Simulation summary

DFT-HSE06 run on orthorhombic In3P2As(010) slab (space group Imm2, orthorhombic), film thickness 12.8 Å finished: theoretical band gap E_g = 1.4 eV